{"compound": "Ca2Pt2Ga", "space_group": "Immm", "method": "r2SCAN", "net moment [μB per atom]": 0.00}